Pr2Ni2Au (Cmmm), (010) surface by RPBE -> H adsorption energy (RPBE) -0.576 eV, ΔE_ads(CO) at the RPBE level -1.57 eV, E_ads(H) − E_ads(CO) (RPBE) 0.99 eV
Zr2Fe3Si (P63/mmc), (0001) surface by RPBE -> H adsorption energy (RPBE) -0.68 eV, S adsorption energy (RPBE) -3.06 eV, ΔE_H* − ΔE_S* (RPBE) 2.38 eV
WNi intermetallic (P2₁/m), (010) surface plane, slab: large by RPBE -> H adsorption energy (RPBE) -0.69 eV
SmMgIn (P-62m), (11-21) surface by RPBE -> H adsorption energy (RPBE) -0.72 eV
Nb4Al2C (Fd-3m), (111) surface by RPBE -> H adsorption energy (RPBE) -0.976 eV
Ti4Mo2Si5 (Ibam), (001) surface by RPBE -> H adsorption energy (RPBE) -0.72 eV, ΔE_ads(OH) at the RPBE level -2.059 eV, E_ads(H) − E_ads(OH) (RPBE) 1.34 eV
niobium carbide (Nb₂C) (P-3m1), (11-20) surface plane, slab: large by RPBE -> H adsorption energy (RPBE) -1.20 eV
chromium rhodium nitride (Cr₂Rh₂N) (R-3m), (0001) surface plane by RPBE -> H adsorption energy (RPBE) -0.27 eV
dysprosium erbium sulfide (DyEr₆S₈) (Fm-3m), (100) surface plane by RPBE -> H adsorption energy (RPBE) -0.11 eV
titanium gallium nitride (Ti₃GaN) (Pm-3m), (100) surface plane by RPBE -> H adsorption energy (RPBE) -0.548 eV
rutile-type IrO₂(110) surface by RPBE -> H adsorption energy (RPBE) -1.09 eV, S adsorption energy (RPBE) -0.06 eV, ΔE_H* − ΔE_S* (RPBE) -1.03 eV
ZrGe (Pnma), (001) surface, slab: large by RPBE -> H adsorption energy (RPBE) -0.01 eV, Cl adsorption energy (RPBE) -1.83 eV, ΔE_H* − ΔE_Cl* (RPBE) 1.81 eV
yttrium copper gold antimonide (Y₄Cu₂AuSb₈) (I-42m), (101) surface plane by RPBE -> H adsorption energy (RPBE) -0.22 eV, ΔE_ads(OH) at the RPBE level -1.03 eV, E_ads(H) − E_ads(OH) (RPBE) 0.80 eV
CuHgAuSnTe₃S(001) surface (Cm) by RPBE (remark: relaxed again to a volume 11% larger than its try's) -> H adsorption energy (RPBE) 0.34 eV
strontium germanide (Sr₂Ge) (Fm-3m), (111) surface plane by RPBE -> H adsorption energy (RPBE) 0.30 eV
ordered Ta₀.₅Nb₀.₅W (Immm) by RPBE -> H adsorption energy (RPBE) -0.86 eV, N adsorption energy (RPBE) -1.90 eV
spinel MgSc₂Se₄(110) surface (Fd-3m) by RPBE -> H adsorption energy (RPBE) 0.70 eV
calcium palladium boride (Ca₃Pd₇B₂) (R-3m), (0001) surface plane by RPBE -> H adsorption energy (RPBE) -0.39 eV
ZrGeSb(001) surface (P4/nmm) by RPBE -> H adsorption energy (RPBE) 0.09 eV, Cl adsorption energy (RPBE) -0.43 eV, ΔE_H* − ΔE_Cl* (RPBE) 0.52 eV
Lu₂Ni₂Zn intermetallic (Immm), (112) surface plane, slab: large by RPBE -> H adsorption energy (RPBE) -0.58 eV
titanium germanide (Ti₂Ge) (I4/mcm), slab: large by RPBE -> H adsorption energy (RPBE) -0.95 eV
rhodium indium antimonide (RhInSb) (Cmce), (111) surface plane by RPBE -> H adsorption energy (RPBE) -0.15 eV, ΔE_ads(OH) at the RPBE level 0.11 eV, E_ads(H) − E_ads(OH) (RPBE) -0.25 eV
niobium antimonide (Nb₅Sb₄) (I4/m), (001) surface plane, slab: large by RPBE -> H adsorption energy (RPBE) -0.90 eV
Sc₃Co₂Ga₉ intermetallic (Immm), (001) surface plane by RPBE -> H adsorption energy (RPBE) -0.04 eV, ΔE_ads(OH) at the RPBE level -1.01 eV, E_ads(H) − E_ads(OH) (RPBE) 0.97 eV